Calculated properties

Crystal, Case, Functional, Remark, Result
the fcc Ir(111) / one sheet of 2H-TaS2 / fcc Ir(111) junction, "listed from the bottom up, matched at 13:9:13 surface cells, strained by up to 1%, each crystal's close-packed rows turned from the last one's by 14° then 14°, the two leads twinned, taking the sheet's zigzag rows", PBEsol + spin-orbit coupling + Landauer transport, the same calculation in r2SCAN missed its lab check on sharp joins of pure metals; an idealized interface, specific resistance 2.84 fΩ m²; mean electron reflection probability 83.6 %; Landauer conductance per area 0.2939 ×10¹⁵ S/m²
asymmetric 48.9° grain boundary (1 -4 0)/(-10 -2 7) (Σ51) in L12 Al3Sc, -, LAK + Landauer transport, the same calculation in r2SCAN missed its lab check on pure metals' clean boundaries, specific resistance 2.04 fΩ m²; mean electron reflection probability (incident from the (1 -4 0) grain) 54.3 %; mean electron reflection probability (incident from the (-10 -2 7) grain) 53.3 %; Landauer conductance per area 0.2642 ×10¹⁵ S/m²
the (221) twin boundary in MnP-type NiSi, -, LAK + Landauer transport, the same calculation in r2SCAN missed its lab check on pure metals' clean boundaries; a lower structure may exist, specific resistance 1.74 fΩ m²; mean electron reflection probability 51.3 %; Landauer conductance per area 0.2950 ×10¹⁵ S/m²
CsCl-type RuSi(110) / 4 atomic planes of hcp Ru(0001) / CsCl-type RuSi(110) junction, "listed from the bottom up, matched at 8:15:8 surface cells, strained by up to 1.1%, close-packed rows parallel", LAK + Landauer transport, the same calculation in r2SCAN missed its lab check on sharp joins of pure metals; an idealized interface, specific resistance 7.63 fΩ m²; mean electron reflection probability 76.6 %; Landauer conductance per area 0.1004 ×10¹⁵ S/m²
bcc-W(110)/B1-TiN(001)/bcc-W(110) trilayer with 2 atomic layers of TiN, "listed from the bottom up, matched at 15:12:15 surface cells, strained by up to 2.2%, each crystal's close-packed rows turned from the last one's by 8° then 8°", LAK + Landauer transport, the same calculation in r2SCAN missed its lab check on sharp joins of pure metals; an idealized interface, specific resistance 2.45 fΩ m²; mean electron reflection probability 63.0 %; Landauer conductance per area 0.2572 ×10¹⁵ S/m²
the bcc W(110) / 7 Si atoms per nm² / bcc W(110) junction, "listed from the bottom up, close-packed rows parallel", PBEsol + spin-orbit coupling + Landauer transport, the same calculation in r2SCAN missed its lab check on sharp joins of pure metals; an idealized interface; a lower structure may exist, specific resistance 1.74 fΩ m²; mean electron reflection probability 56.4 %; Landauer conductance per area 0.3253 ×10¹⁵ S/m²
Ti substituting for Si at the asymmetric 82° grain boundary (-1 3 -2)/(-1 0 1) in C54 TiSi2, "lowest arrangement found, 2.48 antisite atoms per nm², with a the shortest axis and c the longest", r2SCAN + Landauer transport, this method missed its lab check on pure metals' clean boundaries, specific resistance 1.93 fΩ m²; mean electron reflection probability (incident from the (-1 3 -2) grain) 54.6 %; mean electron reflection probability (incident from the (-1 0 1) grain) 55.7 %; Landauer conductance per area 0.2858 ×10¹⁵ S/m²
fcc Rh(111)/O (3.6 atoms/nm²)/fcc Rh(111) interface, "listed from the bottom up, close-packed rows parallel, the two leads aligned", r2SCAN + Landauer transport, this method missed its lab check on sharp joins of pure metals; an idealized interface; it has moments that may be an artifact, specific resistance 0.183 fΩ m²; mean electron reflection probability 28.4 %; Landauer conductance per area 1.555 ×10¹⁵ S/m²
the Σ13 (52-70)[0001] symmetric tilt grain boundary in hcp Ru, -, PBEsol + Landauer transport, the same calculation in r2SCAN missed its lab check, specific resistance 0.704 fΩ m²; mean electron reflection probability 50.6 %; Landauer conductance per area 0.7181 ×10¹⁵ S/m²
Mo substituting for Si at the asymmetric 60° grain boundary (-9 3 4)/(-5 -1 20) in C11b MoSi2, "lowest arrangement found, 3.32 antisite atoms per nm²", PBEsol + Landauer transport, "the same calculation in r2SCAN missed its lab check on pure metals' clean boundaries; sensitive to the cell, as the crystal has few channels", specific resistance 22.6 fΩ m²; mean electron reflection probability (incident from the (-9 3 4) grain) 73.8 %; mean electron reflection probability (incident from the (-5 -1 20) grain) 78.5 %; Landauer conductance per area 0.03377 ×10¹⁵ S/m²
Σ37 (610)[001] symmetric tilt grain boundary in fcc Cu, -, PBEsol + Landauer transport, the same calculation in r2SCAN missed its lab check, specific resistance 0.0928 fΩ m²; mean electron reflection probability 9.48 %; Landauer conductance per area 1.021 ×10¹⁵ S/m²
the C11b WSi2(110) / 7.1 C atoms per nm² / C11b WSi2(110) junction, "listed from the bottom up, close-packed rows parallel", PBEsol + spin-orbit coupling + Landauer transport, "the same calculation in r2SCAN missed its lab check on sharp joins of pure metals; an idealized interface; sensitive to the cell, as the crystal has few channels; a lower structure may exist", specific resistance 5.94 fΩ m²; mean electron reflection probability 44.0 %; Landauer conductance per area 0.07414 ×10¹⁵ S/m²